Simulation summary

Calculations on substitutional Ti on the Rh site at the 1/2⟨110⟩ 60° dislocation in Rh [No. 225] (b = 1/2⟨110⟩, line direction ⟨110⟩, slip plane (111), defect spacing of 8.0 Å along the line) with DFT (PBEsol) yield a distance from Ti to its nearest atom (in the bulk) of 2.64 Å and a Löwdin charge of Ti (in the bulk) of 0.40 e.